Within HSE, a pair made of H in an interstitial position and H in an interstitial position in β-Ga2O3 (energetically preferred configuration in each charge state) (remark: the pair may not be bound; not checked against measurements) is found to have a transition level above the valence band top at a hydrostatic volume change of -1.5% (+2/0) of 3.880 eV, a transition level above the valence band top at a hydrostatic volume change of +1.5% (+2/0) of 3.871 eV, a transition level above the valence band top at -2% biaxial strain in the (001) plane (+2/0) of 3.946 eV, a transition level above the valence band top at +2% biaxial strain in the (001) plane (+2/0) of 3.755 eV, a transition level above the valence band top at -1% strain under uniaxial stress along [100] (+2/0) of 3.884 eV and a transition level above the valence band top at +1% strain under uniaxial stress along [100] (+2/0) of 3.864 eV.
Within harmonic transition-state theory on optB88-vdW//rev-vdW-DF2, the reaction Ti(CH3CH(CH3)O)4(NH2)* → Ti(CH3CH(CH3)O)3(NH2)* + CH3CH(CH3)O* on N/Ti-terminated TiN(100) (remark: the same calculation in rev-vdW-DF2 missed its lab check on barriers) is found to have a log10 of the forward rate constant in s⁻¹ (200 °C) of -0.2, a log10 of the forward rate constant in s⁻¹ (300 °C) of 2.2, a log10 of the forward rate constant in s⁻¹ (400 °C) of 3.9 and a log10 of the backward rate constant in s⁻¹ (300 °C, per site at unit coverages) of 1.9.
Within r2SCAN+rVV10, initially clean a-InGaZnO4 after O → 2 Br exchange at 3.4 O sites per nm² (surface unit cell of 1.16 nm²) (remark: a rebuilt layer, which a real surface needn't reach; one patch of a glass that a learned potential made) is found to have a mean Bader charge before the modification (surface Zn bonded to 1 Br of the added atoms) of 1.30 e, a mean Bader charge after the modification (surface Zn bonded to 1 Br of the added atoms) of 1.26 e, a mean length of the intact back bonds to O before the modification (surface Zn bonded to 1 Br of the added atoms) of 1.981 Å and a mean length of the intact back bonds to O after the modification (surface Zn bonded to 1 Br of the added atoms) of 1.944 Å.
the gas-phase dissociation dmbd → CH3CCH2 + CH3CCH2 (parent molecule: 2,3-dimethyl-1,3-butadiene) was studied in PBE0-D3(BJ)//ωB97X-D3(BJ) (remark: not checked against measurements), where its bond dissociation energy at 0 K equals 4.47 eV.
The reaction Mo(MeCp)(CO)2(NO) → Mo(CO)2(NO)* + MeCp* (opening one of the surface's Si-Si bonds; Mo(MeCp)(CO)2(NO) = dicarbonyl(methylcyclopentadienyl)(nitrosyl)molybdenum) on Si(100)-(2×1):H with one H per dimer atom (1.18 nm² surface unit cell) was studied in HSE06-D3(BJ)//r2SCAN+rVV10 (remark: r2SCAN+rVV10 missed its lab check on barriers; a lower path may exist), where its activation barrier (from the adsorbed state) equals 2.68 eV and its transition-state energy (relative to the separated reactants) equals 1.98 eV.
Within harmonic transition-state theory on r2SCAN+rVV10//rev-vdW-DF2, the loss of one H atom from adsorbed CH3O to the Cu(111) surface, leaving HCHO* and H* (remark: the same calculation in rev-vdW-DF2 missed its lab check on barriers) is found to have a log10 of the forward rate constant in s⁻¹ (200 °C) of 1.1, a log10 of the forward rate constant in s⁻¹ (300 °C) of 3.3, a log10 of the forward rate constant in s⁻¹ (400 °C) of 4.8 and a log10 of the backward rate constant in s⁻¹ (300 °C, per site at unit coverages) of 10.1.
Within CCSD(T)//ωB97X-D3(BJ), the gas-phase dissociative electron attachment e⁻ + InMe(nBu) → In(nBu)⁻ + CH3 (remark: not checked against measurements) is found to have a thermochemical threshold energy at 0 K of 0.85 eV.
Within HSE06-D3(BJ)//r2SCAN+rVV10, the reaction O-H* + MoCl5 → O-MoCl4* + HCl at a full inhibitor layer of CF3C2H4SH (bound by CF3C2H4SH + OH* → C3H4SF3* + H2O; 2.7 per nm²) on a-Al2O3 with a surface OH coverage of 7.2 per nm² (1.11 nm² surface unit cell) (remark: not checked against measurements; an unconfirmed saddle; one patch of a glass that a learned potential made; other bonds change too; the slab has a lower form) is found to have a transition-state energy (relative to the separated reactants) of 0.12 eV, an activation barrier (from the adsorbed state) of 2.07 eV and a shift of the transition-state energy by the inhibitor (inhibited less uninhibited surface, each at its best site) of 1.57 eV.
Within rev-vdW-DF2//r2SCAN+rVV10, the reaction MoCp2H2 → MoH(C5H5)2* + H* (MoCp2H2 = bis(cyclopentadienyl)dihydridomolybdenum) on clean Co(0001) surface (0.84 nm² surface unit cell) (remark: not checked against measurements) is found to have a reaction energy (from the separated reactants to the adsorbed products, with the surface annealed) of -2.02 eV.
Within r2SCAN + a Boltzmann size-effect model, D022 Al3Ti (D0_22 structure, (111) single crystal, transport along [1-10], fully diffuse surface scattering (p = 0)) (remark: not checked against measurements; its bulk resistivity comes from a calculation that missed its lab check) is found to have a square-wire resistivity at 295 K (5 nm wide) of 27.0 μΩ cm, a square-wire resistivity at 295 K (10 nm wide) of 18.1 μΩ cm and a square-wire resistivity at 295 K (20 nm wide) of 13.5 μΩ cm.
Within r²SCAN, the Au adatom on Al/Au-terminated fluorite AuAl2(110) (ideal truncation of the bulk crystal) (remark: this method missed its lab check on pure metals' adatoms; may depend on the cell's size; this ideal face wouldn't be stable in equilibrium) is found to have a migration barrier (along [-110]) of 0.65 eV and a migration barrier (across [-110]) of 1.20 eV.
Hf on Te's site in free-standing monolayer 2H-MoTe2 was studied in r2SCAN+rVV10 (remark: such values missed their lab check), where its transition level above valence band (+1/0) equals -0.02 eV, its transition level below conduction band (+1/0) equals 1.19 eV and its transition level relative to the vacuum level (+1/0) equals -5.10 eV.
Within r2SCAN on HSE06 geometries, a pair made of an As-on-Si substitution and H in an interstitial position in alpha-quartz SiO2 (space group P3221) (charge +1, spin 1/2, about C1 symmetry, nucleus: O with 1 H at 0.99 Å, 1 Si at 1.68 Å and 1 As at 2.20 Å, 2.2 Å from the atom with the most spin) (remark: this charge is never the stable one; in a test radical the isotropic part was over 25% off the all-electron value) is found to have an isotropic ¹⁷O hyperfine coupling a of -176 MHz and an axial ¹⁷O hyperfine coupling b (A∥ = a + 2b) of -31.7 MHz.
the bcc W(110) / 4 atomic planes of Mo2N (fcc metal with ordered N in half of its octahedral holes)(001) / bcc W(110) junction (layers named in order from the bottom, domain matching 8:3:8 in surface cells, strain within 2.7%, close-packed rows offset in azimuth by 8° then 8° relative to the preceding layer) was studied in PBEsol + Landauer transport (remark: the same calculation in r2SCAN missed its lab check on sharp joins of pure metals; an idealized interface; a layer is distorted or partly rebuilt), where its specific resistance equals 2.31 fΩ m², its mean electron reflection probability equals 67.9 % and its Landauer conductance per area equals 0.2935 ×10¹⁵ S/m².
a layer of adsorbed I atoms on Si-terminated ZrSi2(021) (c < a < b setting) (0.92 nm² surface supercell) was studied in harmonic free energies on r2SCAN+rVV10//rev-vdW-DF2 (remark: not checked against measurements; rough, and ignores reactions; a lower bound, as no denser layer was counted), where its equilibrium coverage (200 °C, under 10 Pa of I2) equals 6.6 per nm², its equilibrium coverage (300 °C, under 10 Pa of I2) equals 6.6 per nm² and its equilibrium coverage (400 °C, under 10 Pa of I2) equals 6.6 per nm².
Within B3LYP-D4/C-PCM, the second intermediate in the aqueous cleavage of the Si-C bond of Si(OSiH3)(OH)2-CH3 (a cluster model of a low-k organosilicate) by water (3 further explicit waters, in pure water, associative path; at this point: adduct) is found to have a Si-C distance (bond to the leaving group) of 1.866 Å.
Within HISS, Ge dangling bond with two Ge and one O back bonds near the Ge(001)/HfO2 interface (0.4 Å into the Ge from interface 2, the lower (001) face of Ge against HfO2, total charge 0, reaction: Ge• + H2 → Ge-H + H) (remark: one path at one site in one model; the released atom ends up bonded, not free; not checked against measurements) is found to have an energy of the transition state relative to the neutral dangling bond alone and H2 in the gas of 0.83 eV and a reaction energy from separated reactants to separated products of 1.36 eV.
Within r²SCAN, an O atom (bonded to 1 In, 1 Ga and 1 Zn; 2.60 Å from the defect) at interstitial H (charge -1; as H on metal; nearest metals In at 1.9 Å, Ga at 2.0 Å, Ga at 2.1 Å, Ga at 2.8 Å and Zn at 3.4 Å) in amorphous In-Ga-Zn oxide (In:Ga:Zn = 4:2:3) (remark: not checked against measurements; a learned potential made the glass; usually not the lowest form at this charge; without the cell's charged background, about 0.2 eV higher per unit of positive charge; with the core hole its sign may differ) is found to have an initial-state O 1s binding-energy shift (relative to its element's mean in the defect-free film) of 0.04 eV and an initial-state O 1s binding-energy shift (relative to the same atom without the defect) of -0.10 eV.
the second transition state in the aqueous cleavage of the Si-H bond of SiH2(SiH3)-H (a cluster model of silicon) by HF2⁻ (3 further explicit waters, etchant at 1 mol/L, associative path; at this point: Si-H breaks and H transfer) was studied in ωB97M-V/SMD//B3LYP-D4, where its Si-H Wiberg bond order (bond to the leaving group) equals 0.38, its intrinsic atomic orbital charge on the central Si equals 0.73 e and its intrinsic atomic orbital charge on the leaving H equals -0.28 e.
The etch step (*N)2(*NH)Si(NH2) + H2O(g) → (*N)2(*NH)Si(OH) + NH3(g) (H2O replacing NH2) on β-Si3N4(0001) terminated with 6.0 NH2/nm² and 6.0 NH/nm² (surface unit cell of 1.50 nm²) was studied in transition-state theory on r2SCAN+rVV10 (remark: this method missed its lab check on barriers), where its log10 of the rate of crossing the barrier in s⁻¹ (from the gas at 1 Torr, per free site, 25 °C) equals -18.5, its log10 of the rate of crossing the barrier in s⁻¹ (from the gas at 1 Torr, per free site, 250 °C) equals -9.8, its log10 of the rate of crossing the barrier in s⁻¹ (from the gas at 1 Torr, per free site, 600 °C) equals -5.2, its log10 of the rate constant of crossing the barrier in s⁻¹ (from the adsorbed state, 25 °C) equals -14.9, its log10 of the rate constant of crossing the barrier in s⁻¹ (from the adsorbed state, 250 °C) equals -3.5 and its log10 of the rate constant of crossing the barrier in s⁻¹ (from the adsorbed state, 600 °C) equals 2.5.
Within HSE, oxygen vacancy in TiN(001)/m-HfO2(010)/TiN(001) stack with 3.7 extra O atoms per nm² (in m-HfO2, 7.0 Å from the outermost atomic plane of the electrode at interface 2, coordinated by 4 Hf, 9.4×10¹³ cm⁻²) (remark: one site in one model; the defect moves or rebonds away from this site; includes another atom's leaving its site; only metastable here) is found to have a charge state at the electrode's Fermi level of 0.00 e, a number of Bader electrons that the electrode gains from the defect of 0.00 and a shortest distance across the vacancy, Hf-Hf of 3.39 Å.
the gas-phase reaction Ti(CH2SiMe3)(NMe2)3 → Ti(NMe2)3 + CH2SiMe3 was studied in PBE0-D3(BJ), where its bond dissociation enthalpy at 298 K equals 273.2 kJ/mol and its reaction entropy at 298 K and 1 bar equals 211 J/(mol K).
LaHg3 (space group P63/mmc) (geometry optimized at the r²SCAN level) was studied in HSE06 + Boltzmann transport with a constant mean free path (remark: not checked against measurements), where its transverse orbital magnetoresistance Δρ/ρ (averaged over three axes, with field times mean free path at 100 T nm) equals 2.8 %, its transverse orbital magnetoresistance Δρ/ρ (averaged over three axes, with field times mean free path at 1000 T nm) equals 73 %, its longitudinal orbital magnetoresistance Δρ/ρ (averaged over three axes, with field times mean free path at 100 T nm) equals 1.5 % and its longitudinal orbital magnetoresistance Δρ/ρ (averaged over three axes, with field times mean free path at 1000 T nm) equals 26 %.
Within HSE, interstitial Si in InAl7N8 (space group Cm) (an ordered alloy) (remark: a lower state may be missing; not converged with the cell's size; the host's gap may be too narrow; this method missed its lab check) is found to have a transition level above valence band (+2/0) of 3.37 eV, a transition level below conduction band (+2/0) of 1.18 eV, a transition level above valence band (0/-1) of 3.49 eV, a transition level below conduction band (0/-1) of 1.06 eV, a transition level above valence band (-1/-2) of 4.20 eV and a transition level below conduction band (-1/-2) of 0.35 eV.
Within r²SCAN, O at the Σ7 (321)/[-111] symmetric tilt GB in bcc W (most stable interstitial site, solute coverage of 1 atom per 0.94 nm²) (remark: this method missed its lab check) is found to have a segregation energy from an interstitial site in bulk W (negative if bound) of -3.05 eV.
a near-interfacial V_O center in the SiO2 (amorphous)/β-Ga2O3(-201) stack (1.0 Å into the β-Ga2O3 from interface 1, total charge +1, reaction: H in the O vacancy → the vacancy + H on a nearby anion) was studied in r²SCAN (remark: one path at one site in one model; only H's modes are counted; not checked against measurements), where its zero-point correction to the forward barrier (with hydrogen) equals -0.052 eV, its zero-point correction to the forward barrier (with deuterium) equals -0.037 eV, its zero-point correction to the reverse barrier (with hydrogen) equals -0.158 eV, its zero-point correction to the reverse barrier (with deuterium) equals -0.111 eV, its zero-point correction to the reaction energy (with hydrogen) equals 0.106 eV and its zero-point correction to the reaction energy (with deuterium) equals 0.075 eV.
Within ωB97M-V//ωB97X-D3(BJ), the gas-phase reaction SiBr4 + N2H4 → SiBr3NHNH2 + HBr (remark: this method missed its lab check on activation energies) is found to have an activation enthalpy at 298 K (from separated reactants, singlet path) of 33.1 kJ/mol.
Within HSE, oxygen vacancy (V_O) close to the interface between amorphous Al2O3 and amorphous InGa3Zn2O8 (distance to interface 1 = 4.9 Å, in a-InGa3Zn2O8, nearest neighbors 1 × Ga, 1 × In, 1 × Zn) (remark: one site in one model; this method missed its lab check) is found to have an isotropic In-115 hyperfine coupling of the atom with the most spin (charge state +1) of 5911.9 MHz.
Within DD-PBE0 on HSE06 geometries, substitutional F in cubic diamond (C) (charge -1, spin 1, about C3v symmetry, nucleus: C with 4 C at 1.48 to 1.56 Å, 1.48 Å from the atom with the most spin, mean of 6 alike) is found to have an isotropic ¹³C hyperfine coupling a of -9.84 MHz, an axial ¹³C hyperfine coupling b (A∥ = a + 2b) of 0.66 MHz and a net spin on the atom (in its Voronoi cell) of -0.003 electrons.
Within B3LYP-D4/C-PCM, the first transition state in the aqueous cleavage of the Si-O bond of Si(OH)2F-OSiH3 (a cluster model of SiO2) by water (helped by NH4⁺) (3 further explicit waters, etchant at 1 mol/L, associative path; at this point: Si-O forms) is found to have a Si-O distance (bond to the leaving group) of 1.616 Å, a magnitude of the imaginary frequency of 170 cm-1, a Si-O distance (forming bond) of 2.283 Å and an angle between the forming bond and the bond to the leaving group of 83 degrees.
a substrate-free ZrO2 film 6 cation layers thick, cut parallel to the (010) plane of the monoclinic P21/c crystal (2 O replaced by 2 F apiece on each surface per 27 Å² cell) was studied in LDA on r2SCAN+rVV10 geometries (remark: not checked against measurements), where its surface energy (mean of both faces, relative to the crystal and free HF and H2O at 0 K) equals -1.14 J/m2, its energy relative to the bulk monoclinic (P21/c) phase and free HF and H2O at 0 K equals -318.1 meV per cation, its energy change from the bare film (per O replaced by 2 F, taking up HF and giving off H2O, negative if favorable) equals -2.276 eV and its magnitude of the difference between its faces' vacuum levels equals 0.00 eV.
anatase TiO2 co-doped with 1 Nd and 1 Ta on Ti sites per 8 formula units (most stable configuration found, cell and ions fully relaxed, P1 symmetry, ideal anatase axes (a ≤ b), single-domain response at fixed strain, T = 0 K) was studied in DFT-LDA (remark: the same calculation in r2SCAN+rVV10 missed its lab check; the cell is polar, so this may be a frozen ferroelectric's response), where its mean static permittivity equals 45.3, its static permittivity along a equals 41.2, its static permittivity along b equals 71.4 and its static permittivity along c equals 23.2.